Relaxed structures from a DFT study of these cases:
- an O vacancy with added 2 H near the interface of amorphous ZrO2 on amorphous SiO2
- an O vacancy near the interface of amorphous ZrO2 on amorphous SiO2

They can include metastable forms and reference structures, such as a clean host or a free molecule. Learned potentials proposed many of the starting structures, and made any amorphous part.

A periodic cell (H2O149Si35Zr40, charge +1, net moment 1 μB), relaxed in r2SCAN:
226
Lattice="11 0 0 0 11 0 0 0 24.5741" pbc="T T T"
Zr 8.035 7.389 0.04
O 7.051 3.732 0.065
Si 7.993 2.4 0.163
Zr 3.269 10.789 0.214
O 1.208 3.3 0.526
O 0.756 8.708 0.451
O 7.028 1.287 0.91
Zr 4.318 7.597 0.886
O 9.315 2.827 1.04
Zr 10.616 4.681 1.121
O 1.568 0.316 1.249
O 6.236 8.015 1.184
Zr 10.769 10.358 1.233
O 9.027 8.756 1.336
O 8.716 5.888 1.421
Zr 7.247 10.119 1.444
O 3.95 0.893 1.865
O 3.332 9.255 1.918
O 9.045 0.174 1.974
Zr 2.231 2.171 2.074
O 0.624 5.956 2.281
O 4.17 3.373 2.486
O 3.436 6.701 2.489
Zr 5.667 1.974 2.7
O 0.197 9.174 2.937
O 5.813 10.81 2.922
O 0.228 1.63 2.979
O 7.386 3.049 2.962
Zr 9.267 1.946 3.098
Zr 7.856 5.033 3.108
O 9.806 4.197 3.201
Zr 1.67 7.723 3.215
O 7.52 9.147 3.259
O 1.676 3.639 3.426
Zr 9.332 8.309 3.362
Zr 3.699 10.485 3.524
O 5.92 5.476 3.634
Zr 3.897 5.044 3.687
O 2.577 1.084 3.968
Zr 0.352 5.086 4.346
O 8.315 6.672 4.285
O 8.184 0.637 4.353
O 10.912 7.199 4.439
O 2.704 8.822 4.546
O 5.386 1.723 4.654
O 2.172 6.05 4.654
Zr 6.687 10.124 4.846
Zr 1.119 2.059 5.015
O 9.981 2.394 5.202
O 9.204 9.144 5.285
O 4.681 10.211 5.252
O 3.811 3.873 5.385
O 7.604 4.43 5.476
O 6.146 8.19 5.452
O 0.274 0.205 5.643
O 4.464 6.288 5.635
Zr 6.52 6.226 5.658
O 1.201 3.927 5.877
Zr 9.201 0.401 6.086
O 10.149 5.393 6.057
Zr 9.809 7.412 6.248
Zr 4.132 8.386 6.199
Zr 4.444 2.171 6.374
Zr 9.056 3.696 6.595
O 2.373 1.594 6.711
Zr 2.731 5.17 6.659
O 7.294 10.704 6.704
O 8.035 6.824 7.1
O 8.41 1.885 7.211
O 0.426 8.137 7.236
Zr 0.911 10.198 7.216
O 2.801 9.658 7.44
O 4.875 0.588 7.606
O 3.186 7.005 7.573
O 5.891 2.929 7.652
O 9.841 10.353 7.799
O 5.13 8.724 7.949
O 3.376 3.69 8.046
O 1.181 5.568 8.1
O 0.055 3.052 8.201
O 5.768 5.75 8.201
Zr 6.782 1.034 8.252
Zr 1.859 2.217 8.631
O 8.819 4.302 8.556
O 0.901 0.428 8.801
Zr 1.672 7.456 8.853
Zr 7.709 6.038 8.98
Zr 4.14 10.268 9.079
Zr 5.085 3.999 9.342
Zr 10.811 4.663 9.372
Zr 4.867 7.38 9.462
O 9.657 6.504 9.607
O 6.261 10.536 9.601
O 3.34 1.241 9.702
O 8.466 1.205 9.713
O 3.149 8.497 9.792
O 0.41 8.958 9.803
Zr 10.046 10.84 9.787
O 6.911 7.546 10.041
O 3.725 5.776 10.091
O 5.964 2.227 10.166
O 6.862 4.645 10.316
O 1.383 3.571 10.472
O 1.054 6.287 10.593
Zr 7.958 2.929 10.711
O 8.98 9.287 10.781
Zr 10.404 7.787 10.992
O 9.819 3.788 11.078
Zr 6.9 9.369 11.073
O 10.829 0.939 11.236
O 3.975 3.639 11.19
O 4.182 10.492 11.418
Zr 2.514 5.017 11.519
Zr 4.199 1.653 11.561
O 4.958 8.024 11.706
Zr 0.204 2.622 12.078
H 8.909 6.562 12.282
Si 4.177 9.245 12.442
O 7.287 10.829 12.363
O 2.355 1.815 12.527
O 7.918 2.373 12.579
H 4.291 6.78 12.582
O 0.204 7.684 12.779
O 5.464 1.597 13.077
O 3.795 6.101 13.146
Si 7.018 1.166 13.216
O 1.133 4.378 13.197
O 7.279 8.147 13.184
O 2.793 8.809 13.152
Si 8.355 6.998 13.594
O 5.184 9.673 13.679
Si 1.836 1.467 14.048
O 0.32 2.01 13.991
O 7.694 5.722 14.305
O 1.817 10.903 14.292
O 9.708 4.148 14.442
Si 0.025 7.516 14.365
Si 6.242 8.694 14.381
O 9.421 7.67 14.592
Si 2.197 9.391 14.558
Si 0.314 4.522 14.652
Si 4.484 6.067 14.674
O 7.45 0.948 14.762
O 5.106 4.584 14.811
O 5.516 7.311 14.795
O 0.492 6.104 14.936
O 2.83 2.176 15.085
O 0.878 8.652 15.094
Si 8.441 4.686 15.331
O 7.171 9.425 15.472
O 3.321 9.274 15.694
Si 7.779 10.896 15.922
O 7.261 3.744 15.951
O 3.511 6.266 15.955
O 0.746 3.859 16.055
Si 5.646 3.855 16.18
O 9.352 10.982 16.327
O 4.993 2.4 16.46
Si 3.431 1.979 16.577
O 9.143 5.433 16.571
O 3.117 0.495 17.094
O 0.415 1.428 17.096
Si 3.435 9.927 17.164
O 7.065 0.271 17.314
Si 0.97 2.947 17.367
O 5.095 4.783 17.413
Si 4.191 6.146 17.448
Si 10.071 0.673 17.618
O 2.58 2.932 17.578
O 4.95 9.854 17.593
O 5.255 7.318 17.763
Si 8.953 5.726 18.144
O 2.516 9.071 18.165
Si 6.248 10.351 18.34
O 9.219 1.838 18.391
O 7.6 6.516 18.355
O 3.034 6.409 18.547
O 0.234 3.475 18.716
O 10.199 6.603 18.652
O 10.33 10.543 18.748
Si 6.453 7.483 18.84
O 7.019 8.997 18.783
O 8.776 4.353 18.96
Si 2.632 7.854 19.231
Si 9.739 3.109 19.265
O 5.923 0.224 19.643
O 1.211 7.68 19.906
Si 10.678 7.261 20.042
O 5.977 7.07 20.334
Si 9.851 10.207 20.265
O 3.706 8.323 20.362
O 9.844 8.601 20.419
O 8.37 10.764 20.596
Si 6.957 0.504 20.843
O 9.656 2.846 20.872
O 7.167 2.09 20.954
O 10.494 6.166 21.232
Si 4.755 7.521 21.305
O 10.884 10.932 21.287
Si 8.319 2.842 21.799
O 3.942 6.259 21.897
O 7.776 4.317 22.166
O 6.252 10.979 22.191
O 5.387 8.488 22.461
Si 0.404 0.35 22.75
O 1.057 7.51 22.733
O 0.974 1.884 22.757
Si 10.682 6.594 22.788
O 2.57 4.117 22.934
O 5.18 4.196 22.88
Si 3.859 5.125 23.065
O 1.694 10.293 23.082
O 8.496 2.049 23.22
Si 6.094 9.75 23.196
Si 6.671 4.628 23.322
O 9.438 7.481 23.26
Si 1.953 2.812 23.678
O 6.746 6.174 23.699
Si 1.586 8.691 23.666
O 10.39 0.046 23.942
O 10.785 5.369 23.852
O 7.491 9.387 23.935
O 3.168 8.643 24.029
O 3.091 1.809 24.262
O 3.893 5.908 24.475
O 5.246 10.262 24.503

A periodic cell (H2O149Si35Zr40), relaxed in r2SCAN:
226
Lattice="11 0 0 0 11 0 0 0 24.5741" pbc="T T T"
O 7.046 3.662 0.124
Zr 8.065 7.361 0.118
Si 8.041 2.353 0.199
Zr 3.27 10.715 0.256
O 0.773 8.609 0.483
O 1.224 3.272 0.551
O 7.081 1.203 0.892
Zr 4.35 7.55 0.933
O 9.35 2.787 1.087
Zr 10.633 4.654 1.151
O 1.551 0.239 1.318
O 8.747 5.734 1.31
O 6.265 8.018 1.29
Zr 10.774 10.235 1.273
O 9.042 8.664 1.466
Zr 7.301 10.062 1.532
O 3.951 0.826 1.886
O 3.382 9.215 1.925
O 9.107 0.139 2.039
Zr 2.242 2.127 2.096
O 4.171 3.288 2.44
O 0.577 5.951 2.361
O 3.415 6.662 2.502
Zr 5.679 1.906 2.664
O 7.413 2.928 2.94
O 5.849 10.779 2.925
O 0.282 1.678 3.049
Zr 7.814 4.926 2.976
O 0.227 9.103 3.021
Zr 9.318 1.913 3.166
O 9.801 4.167 3.231
Zr 1.677 7.641 3.301
O 1.769 3.673 3.431
O 7.624 9.214 3.408
O 5.87 5.403 3.466
Zr 3.695 10.446 3.55
Zr 3.833 4.939 3.643
Zr 9.394 8.287 3.606
O 2.616 1.08 4
O 8.247 6.603 4.076
Zr 0.314 5.065 4.423
O 8.272 0.605 4.461
O 5.464 1.684 4.644
O 10.926 7.129 4.634
O 2.73 8.799 4.566
O 2.192 6.016 4.678
Zr 6.699 10.191 4.915
Zr 1.158 2.075 5.061
O 4.697 10.226 5.249
O 9.988 2.426 5.269
O 7.51 4.372 5.32
O 3.883 3.874 5.383
Zr 6.562 6.268 5.436
O 6.173 8.242 5.434
O 0.3 0.219 5.636
O 9.288 8.978 5.56
O 4.534 6.285 5.669
O 1.252 3.943 5.898
O 10.092 5.296 6.148
Zr 9.266 0.397 6.212
Zr 4.187 8.379 6.232
Zr 4.497 2.165 6.343
Zr 8.863 3.676 6.557
O 2.45 1.63 6.69
Zr 2.795 5.205 6.694
Zr 9.863 7.275 6.65
O 7.372 10.624 6.81
O 7.866 6.621 7.034
Zr 1.042 10.128 7.127
O 2.964 9.798 7.22
O 8.409 1.843 7.295
O 0.618 8.14 7.317
O 4.918 0.568 7.579
O 5.982 2.849 7.644
O 3.169 7.043 7.618
O 10.054 10.42 7.882
O 3.43 3.7 8.024
O 5.11 8.744 8
O 1.24 5.493 8.119
O 0.074 2.888 8.188
Zr 6.799 0.912 8.348
O 8.813 4.252 8.538
O 5.597 5.71 8.515
Zr 1.904 2.227 8.647
O 1.368 0.212 8.827
O 9.78 6.731 8.84
Zr 3.891 10.46 9.001
Zr 7.697 6.015 9.065
Zr 1.633 7.34 9.085
Zr 10.782 4.568 9.248
Zr 5.16 3.834 9.318
Zr 4.778 7.417 9.441
O 3.541 1.473 9.664
O 3.071 8.706 9.685
O 5.963 10.463 9.708
O 8.46 0.964 9.773
O 6.845 7.628 9.906
Zr 10.259 10.606 9.876
O 0.365 8.789 10.005
O 6.042 2.122 10.2
O 3.231 6.186 10.182
O 6.925 4.479 10.278
O 1.412 3.507 10.421
Zr 8.042 2.793 10.682
O 0.674 6.09 10.661
O 8.965 9.202 10.733
H 8.647 6.095 10.842
Zr 10.062 7.423 10.939
O 9.862 3.683 10.978
O 10.982 0.899 11.142
O 4.052 3.784 11.125
Zr 6.966 9.399 11.081
O 4.998 8.371 11.429
O 3.829 10.693 11.509
Zr 4.246 1.75 11.613
Zr 2.493 5.044 11.621
Zr 0.245 2.603 12.03
O 7.282 10.887 12.323
Si 4.135 9.371 12.368
O 2.406 2.002 12.549
H 1.277 8.161 12.537
O 8.025 2.364 12.591
O 0.362 7.854 12.713
O 5.531 1.689 13.101
O 7.242 8.222 13.06
Si 7.073 1.203 13.221
O 0.954 4.356 13.178
O 3.367 5.955 13.196
O 2.839 8.749 13.171
Si 8.519 7.145 13.304
O 5.16 9.725 13.603
O 0.309 1.857 13.918
Si 1.866 1.5 14.024
O 7.787 5.946 14.18
O 2.093 10.937 14.221
Si 6.175 8.642 14.262
Si 0.015 7.66 14.352
O 9.618 4.167 14.469
Si 4.261 6.072 14.525
O 5.351 7.292 14.543
O 9.446 7.952 14.458
Si 0.196 4.593 14.623
Si 2.341 9.42 14.597
O 7.493 0.901 14.749
O 4.974 4.625 14.742
O 0.373 6.191 14.852
O 2.76 2.27 15.105
O 0.967 8.729 15.07
Si 8.36 4.864 15.241
O 7.047 9.356 15.429
O 7.175 3.904 15.831
O 3.4 9.297 15.799
O 3.445 6.359 15.92
Si 7.654 10.815 15.911
O 0.672 3.918 16.013
Si 5.567 3.963 16.102
O 4.936 2.504 16.457
O 9.026 5.588 16.528
O 9.187 10.871 16.464
Si 3.386 2.054 16.577
O 0.277 1.45 17.028
O 3.114 0.546 17.061
O 6.771 0.259 17.183
Si 0.868 2.965 17.303
Si 3.356 9.979 17.272
O 5.059 4.884 17.357
Si 4.207 6.277 17.356
Si 9.991 0.652 17.644
O 2.469 2.943 17.579
O 5.345 7.407 17.588
O 4.728 9.866 18.04
Si 8.893 5.746 18.12
O 2.33 9.144 18.199
O 9.125 1.791 18.442
Si 6.167 10.413 18.397
O 3.122 6.561 18.525
O 7.61 6.584 18.49
O 0.131 3.478 18.656
O 10.186 6.532 18.666
O 7.023 9.082 18.749
Si 6.426 7.573 18.784
O 10.378 10.572 18.79
O 8.673 4.327 18.852
Si 9.651 3.116 19.232
Si 2.574 7.921 19.254
O 6.027 0.346 19.682
O 1.178 7.591 19.916
Si 10.639 7.213 20.051
O 5.835 7.17 20.238
Si 9.891 10.191 20.293
O 9.832 8.58 20.401
O 3.572 8.392 20.457
O 8.438 10.794 20.656
Si 7.032 0.537 20.912
O 9.641 2.936 20.855
O 7.196 2.125 21.064
O 10.447 6.141 21.26
Si 4.685 7.563 21.306
O 10.941 10.86 21.334
Si 8.363 2.899 21.858
O 3.949 6.254 21.915
O 6.321 10.953 22.229
O 7.808 4.36 22.269
O 5.404 8.481 22.456
O 1.05 7.485 22.727
Si 0.423 0.292 22.807
O 0.98 1.832 22.804
Si 10.684 6.554 22.814
O 2.598 4.065 22.949
O 5.2 4.192 22.912
Si 3.865 5.109 23.081
O 1.715 10.239 23.147
Si 6.121 9.722 23.227
O 8.595 2.082 23.256
O 9.441 7.432 23.312
Si 6.674 4.617 23.414
Si 1.967 2.772 23.711
Si 1.606 8.62 23.698
O 6.704 6.151 23.847
O 10.845 5.333 23.868
O 7.502 9.342 23.994
O 10.4 10.966 23.986
O 3.186 8.564 24.056
O 3.082 1.756 24.315
O 3.877 5.873 24.5
O 5.232 10.229 24.499

A periodic cell (H2O149Si35Zr40, charge -1, net moment 1 μB), relaxed in r2SCAN:
226
Lattice="11 0 0 0 11 0 0 0 24.5741" pbc="T T T"
O 7.094 3.669 0.125
Zr 8.09 7.36 0.083
Si 8.05 2.316 0.171
Zr 3.278 10.696 0.239
O 1.264 3.223 0.529
O 0.771 8.627 0.461
O 7.067 1.169 0.819
Zr 4.367 7.558 0.917
O 9.384 2.734 1.02
Zr 10.668 4.627 1.088
O 8.805 5.723 1.196
O 1.556 0.252 1.252
O 6.291 8.001 1.259
Zr 10.773 10.261 1.259
O 9.061 8.676 1.421
Zr 7.308 10.07 1.507
O 3.972 0.797 1.863
O 3.411 9.225 1.913
O 9.096 0.149 2.028
Zr 2.262 2.093 2.092
O 0.637 5.906 2.265
O 4.146 3.264 2.378
O 3.42 6.681 2.471
Zr 5.677 1.902 2.643
O 7.437 2.865 2.825
Zr 7.803 4.875 2.823
O 5.91 10.808 2.94
O 0.3 1.662 3.04
O 0.244 9.16 2.991
O 9.813 4.158 3.126
Zr 9.344 1.926 3.163
O 5.84 5.371 3.287
Zr 1.693 7.676 3.275
O 1.793 3.652 3.417
O 7.635 9.207 3.368
Zr 9.416 8.276 3.54
Zr 3.798 4.931 3.57
Zr 3.771 10.438 3.565
O 8.223 6.595 3.872
O 2.629 1.042 3.98
Zr 0.313 5.076 4.346
O 8.363 0.62 4.495
O 10.961 7.146 4.466
O 2.794 8.8 4.529
O 5.436 1.745 4.616
O 2.187 6.015 4.62
Zr 1.192 2.107 5.047
O 7.511 4.33 5.01
Zr 6.85 10.144 4.962
Zr 6.552 6.232 5.221
O 4.836 10.174 5.229
O 9.995 2.553 5.266
O 3.898 3.925 5.342
O 4.551 6.326 5.542
O 6.322 8.209 5.537
O 9.188 8.916 5.505
O 0.321 0.296 5.657
O 1.245 3.97 5.873
O 10.118 5.393 6.019
Zr 4.278 8.366 6.242
Zr 9.313 0.666 6.287
Zr 4.541 2.252 6.343
Zr 8.767 3.941 6.49
O 2.52 1.71 6.647
Zr 2.77 5.232 6.642
Zr 9.815 7.361 6.661
O 7.478 10.761 6.849
O 7.77 6.116 6.869
O 3.005 9.803 7.141
Zr 1.061 10.126 7.112
O 0.611 8.147 7.219
O 8.403 2.088 7.337
O 3.155 7.05 7.528
O 4.964 0.621 7.554
O 5.997 2.947 7.662
O 10.131 10.601 7.875
O 3.481 3.773 8.009
O 5.151 8.738 8.025
O 1.223 5.471 8.103
Zr 6.809 1.01 8.366
O 0.133 2.815 8.355
O 9.025 4.498 8.461
Zr 1.986 2.272 8.621
O 5.613 5.799 8.61
O 9.243 7.465 8.572
O 1.593 0.212 8.774
Zr 3.847 10.508 8.942
Zr 7.713 6.073 8.966
Zr 1.704 7.31 9.059
Zr 5.186 3.926 9.36
Zr 10.866 4.572 9.39
Zr 4.84 7.499 9.564
O 3.612 1.537 9.668
O 3.129 8.753 9.682
O 6.005 10.509 9.701
O 8.476 1.003 9.813
O 0.42 8.884 9.854
Zr 10.257 10.685 9.882
O 6.912 7.585 10.114
O 6.066 2.176 10.23
O 7.061 4.497 10.239
O 3.336 6.218 10.193
H 9.302 5.857 10.346
O 1.503 3.536 10.505
O 0.842 6.102 10.672
Zr 10.186 7.569 10.739
Zr 8.032 2.78 10.799
O 9.016 9.337 10.827
O 9.883 3.584 11.034
O 0.106 0.881 11.142
Zr 6.999 9.476 11.072
O 4.107 3.849 11.159
O 5.038 8.48 11.498
O 3.837 10.764 11.544
Zr 4.248 1.801 11.621
Zr 2.518 5.127 11.664
Zr 0.334 2.593 12.046
H 8.707 6.559 12.262
Si 4.104 9.442 12.411
O 7.21 10.887 12.436
O 2.446 2.043 12.604
O 0.016 7.674 12.584
O 7.952 2.378 12.706
O 2.809 8.751 13.111
O 5.468 1.724 13.171
O 0.952 4.368 13.198
O 7.127 8.2 13.18
Si 6.991 1.216 13.316
O 3.42 5.941 13.287
Si 8.23 7.065 13.569
O 5.07 9.782 13.715
O 0.33 1.866 13.94
Si 1.886 1.507 14.057
Si 10.915 7.605 14.167
O 2.106 10.948 14.204
O 7.594 5.824 14.376
Si 6.07 8.708 14.371
O 9.594 4.186 14.478
O 9.326 7.782 14.501
Si 2.197 9.388 14.48
Si 0.188 4.624 14.63
Si 4.26 6.061 14.643
O 5.291 7.342 14.717
O 7.387 0.943 14.857
O 5.022 4.632 14.872
O 0.36 6.215 14.85
O 0.766 8.782 14.859
O 2.763 2.27 15.155
Si 8.342 4.754 15.354
O 7.022 9.4 15.498
O 3.17 9.203 15.754
O 7.181 3.8 15.994
O 0.669 3.942 16.023
O 3.404 6.267 16.027
Si 7.692 10.837 15.965
Si 5.563 3.908 16.22
O 9.273 10.914 16.365
O 4.922 2.444 16.542
Si 3.36 2.017 16.628
O 9.082 5.482 16.588
O 0.303 1.48 17.04
O 3.031 0.51 17.084
Si 3.345 9.937 17.174
Si 0.871 2.999 17.315
O 7.018 0.241 17.371
O 5.036 4.816 17.483
Si 4.127 6.175 17.475
Si 9.995 0.69 17.605
O 2.468 2.948 17.617
O 4.867 9.9 17.603
O 5.201 7.353 17.764
Si 8.901 5.762 18.154
O 2.478 9.121 18.255
O 9.127 1.856 18.366
O 7.576 6.595 18.37
Si 6.151 10.369 18.389
O 3.004 6.446 18.616
O 0.124 3.519 18.664
O 10.17 6.608 18.66
O 10.32 10.602 18.765
Si 6.378 7.491 18.861
O 6.893 9.02 18.885
O 8.681 4.386 18.965
Si 9.647 3.133 19.232
Si 2.597 7.884 19.295
O 5.854 0.27 19.683
O 1.159 7.721 19.941
Si 10.632 7.277 20.048
O 5.905 7.002 20.332
Si 9.821 10.226 20.266
O 9.778 8.615 20.396
O 3.663 8.314 20.451
O 8.345 10.808 20.571
O 9.606 2.855 20.837
Si 6.923 0.516 20.867
O 7.118 2.103 21.003
O 10.464 6.163 21.216
Si 4.733 7.478 21.348
O 10.861 10.896 21.313
Si 8.307 2.844 21.814
O 3.942 6.206 21.945
O 7.789 4.317 22.228
O 6.268 10.931 22.211
O 5.431 8.433 22.472
O 1.079 7.455 22.718
Si 0.405 0.282 22.779
O 0.987 1.812 22.775
Si 10.712 6.527 22.783
O 2.616 4.031 22.944
O 5.214 4.154 22.942
Si 3.878 5.067 23.114
O 1.69 10.215 23.087
O 8.532 2.027 23.204
Si 6.129 9.7 23.221
O 9.477 7.412 23.286
Si 6.695 4.601 23.404
Si 1.993 2.725 23.689
Si 1.602 8.615 23.677
O 10.881 5.274 23.784
O 6.73 6.143 23.801
O 3.183 8.561 24.037
O 7.529 9.345 23.953
O 10.387 10.97 23.963
O 3.128 1.705 24.238
O 3.898 5.849 24.519
O 5.247 10.18 24.504

A periodic cell (H2O149Si35Zr40, charge -1, net moment 1 μB), relaxed in r2SCAN:
226
Lattice="11 0 0 0 11 0 0 0 24.5741" pbc="T T T"
O 7.038 3.671 0.069
Zr 8.057 7.364 0.12
Si 8.03 2.364 0.165
Zr 3.269 10.742 0.227
O 1.221 3.272 0.527
O 0.758 8.64 0.466
O 7.072 1.22 0.864
Zr 4.335 7.573 0.919
O 9.34 2.794 1.049
Zr 10.621 4.657 1.139
O 1.553 0.268 1.267
O 8.734 5.749 1.317
O 6.256 8.018 1.261
Zr 10.772 10.273 1.268
O 9.037 8.682 1.449
Zr 7.295 10.086 1.516
O 3.947 0.858 1.855
O 3.386 9.245 1.891
O 9.088 0.154 2.017
Zr 2.231 2.144 2.089
O 0.589 5.946 2.323
O 4.157 3.32 2.441
O 3.413 6.689 2.487
Zr 5.667 1.937 2.667
O 7.406 2.956 2.913
O 5.842 10.809 2.908
O 0.264 1.657 3.007
Zr 7.817 4.954 3.012
O 0.227 9.14 2.998
Zr 9.309 1.929 3.151
O 9.804 4.171 3.207
Zr 1.663 7.659 3.288
O 1.728 3.659 3.424
O 7.605 9.23 3.382
O 5.876 5.433 3.462
Zr 3.698 10.464 3.527
Zr 9.388 8.322 3.59
Zr 3.86 4.982 3.652
O 2.597 1.08 3.964
O 8.256 6.639 4.095
O 8.263 0.626 4.439
Zr 0.322 5.076 4.401
O 2.736 8.815 4.528
O 5.449 1.719 4.636
O 10.937 7.153 4.574
O 2.195 6.03 4.66
Zr 6.694 10.209 4.903
Zr 1.158 2.086 5.048
O 10 2.432 5.241
O 4.695 10.245 5.227
O 7.533 4.401 5.308
O 3.864 3.884 5.361
O 6.168 8.259 5.407
Zr 6.583 6.295 5.484
O 9.293 9.028 5.521
O 0.306 0.229 5.618
O 4.547 6.286 5.655
O 1.242 3.955 5.886
O 10.091 5.327 6.091
Zr 9.27 0.396 6.192
Zr 4.182 8.393 6.214
Zr 4.505 2.207 6.365
Zr 8.891 3.686 6.557
Zr 9.871 7.296 6.624
O 2.454 1.658 6.666
Zr 2.784 5.208 6.694
O 7.366 10.641 6.793
O 7.88 6.689 7.044
Zr 1.039 10.143 7.118
O 0.657 8.15 7.249
O 2.967 9.826 7.192
O 8.422 1.848 7.275
O 4.926 0.596 7.564
O 6.008 2.877 7.648
O 3.172 7.051 7.587
O 10.043 10.416 7.854
O 3.468 3.703 8.003
O 5.112 8.765 7.96
O 1.26 5.469 8.121
O 0.064 2.905 8.208
Zr 6.81 0.933 8.343
O 8.843 4.295 8.477
O 5.637 5.734 8.511
Zr 1.886 2.263 8.621
O 9.865 6.801 8.727
O 1.346 0.245 8.801
Zr 1.635 7.343 9.048
Zr 3.892 10.472 8.979
Zr 7.803 6.062 9.114
Zr 5.204 3.897 9.318
Zr 10.755 4.616 9.322
Zr 4.798 7.433 9.418
O 3.512 1.456 9.653
O 3.074 8.716 9.651
O 5.952 10.484 9.696
O 8.45 0.975 9.777
O 6.81 7.678 9.889
O 0.369 8.8 9.948
Zr 10.268 10.602 9.864
O 6.031 2.14 10.196
O 3.278 6.181 10.16
O 6.982 4.503 10.304
O 1.441 3.507 10.435
H 9.191 5.66 10.578
O 0.745 6.106 10.63
Zr 8.016 2.769 10.743
O 8.959 9.243 10.71
Zr 10.04 7.402 10.855
O 9.889 3.499 10.957
O 4.067 3.794 11.108
Zr 6.97 9.405 11.062
O 0.027 0.804 11.201
O 4.981 8.38 11.429
O 3.821 10.699 11.518
Zr 4.25 1.754 11.576
Zr 2.498 5.06 11.59
Zr 0.306 2.541 12.018
O 7.234 10.896 12.336
Si 4.119 9.372 12.369
H 1.24 8.106 12.498
O 2.434 1.995 12.564
O 7.956 2.381 12.654
O 0.329 7.803 12.682
O 7.207 8.22 13.041
O 5.474 1.68 13.125
Si 7.013 1.197 13.249
O 0.923 4.346 13.174
O 3.356 5.935 13.213
Si 8.459 7.09 13.209
O 2.809 8.741 13.153
O 5.122 9.709 13.632
O 0.336 1.848 13.936
Si 1.892 1.491 14.036
O 7.733 5.894 14.109
O 2.115 10.931 14.244
Si 10.976 7.628 14.311
Si 6.159 8.628 14.253
O 9.4 7.874 14.381
O 9.608 4.179 14.542
Si 4.258 6.053 14.533
O 5.349 7.272 14.548
Si 0.195 4.586 14.626
Si 2.296 9.396 14.575
O 7.442 0.89 14.774
O 4.969 4.605 14.762
O 0.375 6.185 14.869
O 0.897 8.737 15.021
O 2.783 2.259 15.119
Si 8.323 4.895 15.235
O 7.038 9.334 15.426
O 3.328 9.236 15.8
O 7.176 3.904 15.852
O 3.47 6.345 15.946
Si 7.643 10.788 15.909
O 0.692 3.908 16.019
Si 5.57 3.938 16.115
O 9.189 10.846 16.433
O 4.965 2.468 16.464
O 8.896 5.728 16.509
Si 3.416 2.026 16.581
O 0.295 1.418 17.002
O 3.169 0.516 17.065
O 6.786 0.221 17.206
Si 0.891 2.931 17.288
Si 3.351 9.941 17.255
O 5.038 4.826 17.386
Si 4.255 6.257 17.367
Si 10.003 0.621 17.609
O 2.489 2.902 17.586
O 5.475 7.307 17.567
O 4.75 9.753 17.97
Si 8.905 5.752 18.113
O 2.318 9.169 18.228
O 9.138 1.753 18.412
Si 6.158 10.351 18.386
O 3.198 6.614 18.541
O 10.243 6.488 18.633
O 0.162 3.422 18.655
O 8.71 4.28 18.732
O 7.693 6.561 18.722
Si 6.463 7.535 18.828
O 7.042 9.048 18.761
O 10.387 10.544 18.759
Si 9.664 3.083 19.189
Si 2.587 7.944 19.269
O 5.973 0.275 19.677
O 1.199 7.552 19.913
Si 10.655 7.187 20.027
O 5.785 7.178 20.25
Si 9.885 10.173 20.26
O 9.851 8.561 20.361
O 3.552 8.443 20.488
O 8.419 10.762 20.602
O 9.616 2.934 20.813
Si 7.014 0.505 20.875
O 7.185 2.095 20.999
O 10.44 6.135 21.247
Si 4.654 7.587 21.325
O 10.91 10.865 21.312
Si 8.333 2.886 21.81
O 3.902 6.282 21.915
O 7.766 4.347 22.198
O 6.328 10.951 22.216
O 5.397 8.488 22.468
O 1.028 7.499 22.718
Si 0.403 0.302 22.784
O 0.96 1.843 22.774
Si 10.664 6.563 22.802
O 2.575 4.082 22.929
O 5.177 4.217 22.878
Si 3.841 5.126 23.072
O 1.697 10.252 23.113
O 8.57 2.085 23.212
Si 6.124 9.73 23.226
O 9.42 7.442 23.291
Si 6.661 4.628 23.367
Si 1.956 2.777 23.684
Si 1.588 8.641 23.681
O 6.718 6.16 23.797
O 10.822 5.341 23.852
O 3.17 8.582 24.03
O 7.506 9.353 23.984
O 10.385 10.983 23.967
O 3.091 1.762 24.244
O 3.87 5.884 24.491
O 5.236 10.243 24.491
